Calculated properties

Task: estimate the DFT-r2SCAN result for Y₂NiAg (P2₁/m).
Answer: electron occupation of the 4d subshell per yttrium atom 2.1, normalized first moment of the occupied Y 4d projected density of states about E_F -1.80 eV, electron occupation of the 3d subshell per nickel atom 8.9, normalized first moment of the occupied Ni 3d projected density of states about E_F -1.69 eV, electron occupation of the 4d subshell per silver atom 9.7 and normalized first moment of the occupied Ag 4d projected density of states about E_F -5.64 eV

Q: What does DFT-r2SCAN give for Mg₃AuN (Pm3̄m)?
A: The lightness in the CIE L*a*b* color space is 85, the colour parameter a* is -6, the CIE b* is 39 and the CIE 1976 a,b chroma is 40.

Task: estimate the r2SCAN+rVV10 result for SrSmInBr₆ (P3̄1c).
Answer: formation energy from the elements -1.88 eV atom⁻¹

Q: What does r2SCAN+U give for LaMnTeO6 (C2/c)?
A: The electron occupation of the 5d subshell per lanthanum atom is 1.0, the La 5d-band center vs. VBM (occupied states) is -4.15 eV, the electron occupation of the 4f subshell per lanthanum atom is 0.2, the La 4f-band center vs. VBM (occupied states) is -3.01 eV, the electron occupation of the 3d subshell per manganese atom is 4.9 and the Mn 3d-band center vs. VBM (occupied states) is -3.88 eV.

Q: What does DFT-r2SCAN give for Cu₃OF₅ (P1̄)?
A: The nearest-neighbour bond length d(Cu–O) is 1.84 Å and the nearest-neighbour bond length d(Cu–F) is 1.87 Å.

Task: estimate the r2SCAN+U result for K2Fe3(P2O7)2·2H2O (P21/c).
Answer: electron occupation of the 3p subshell per phosphorus atom 1.1, P 3p-band center vs. VBM (occupied states) -7.21 eV, electron occupation of the 2p subshell per oxygen atom 5.1 and O 2p-band center vs. VBM (occupied states) -5.03 eV

Q: What does r2SCAN+rVV10 give for C₈H₂₄Cl₂N₂O (C2/c)?
A: The stiffness coefficient c46 is 2.9 GPa.

Task: estimate the r2SCAN shifted to the HSE06 gap result for Li₁₀N₃At (P6̄m2).
Answer: n(0) 2.22, electronic dielectric constant 4.93, optical constant n at 589 nm 2.43, birefringence in the long-wavelength limit 0.001, refractive-index anisotropy at 589 nm 0.043 and direct absorption onset at α = 1 μm⁻¹ 2.64 eV

Task: estimate the DFT-r2SCAN result for PrZn₁₁ (I4₁/amd).
Answer: ε_1 at 633 nm 2.6 and imaginary permittivity ε″ at 633 nm 46

Task: estimate the DFT-HSE06 result for Cs2LiScAt6 (Fm-3m).
Answer: calculated electronic band gap 2.79 eV

Task: estimate the DFT-r2SCAN result for La₂NbIr₄Ge₃ (P4̄m2).
Answer: Bader volume averaged over La sites 20.3 Å³, Bader volume averaged over Nb sites 14.7 Å³, Bader volume averaged over Ir sites 22.5 Å³ and Bader volume averaged over Ge sites 15.1 Å³

Task: estimate the DFT-r2SCAN result for La₂FeRu₃ (R3̄m).
Answer: ħω_p (intraband, unscreened) 3.86 eV, unscreened plasma energy (minimum over polarisation directions) 3.13 eV, lowest plasmon energy 10.13 eV, plasmonic figure of merit −ε′/ε″ at 633 nm 0.33, total solar absorptance of an opaque surface 35 % and visible light transmittance of a 10 nm film 19 %

Task: estimate the DFT-r2SCAN result for TiVCr (Cmcm).
Answer: avg. Bader charge (Ti) 0.95 e, avg. Bader charge (V) 0.03 e and avg. Bader charge (Cr) -0.98 e

Task: estimate the DFT-r2SCAN result for ScPd₂Zn₉ (R3̄m).
Answer: Bader volume averaged over Sc sites 12.3 Å³, Bader volume averaged over Pd sites 19.1 Å³ and Bader volume averaged over Zn sites 13.9 Å³

Q: What does DFT-r2SCAN give for V6ZnAl (Amm2)?
A: The shear modulus G is 64.7 GPa, the Young modulus is 167 GPa, the Poisson ratio (ν) is 0.30, the calculated density is 5.91 g/cm3, the bulk modulus is 136 GPa and the universal anisotropy index A^U is 1.0.

Task: estimate the DFT-r2SCAN result for Y₁₂Mn₅C₁₅ (P6̄2m).
Answer: formation energy from the elements -0.44 eV atom⁻¹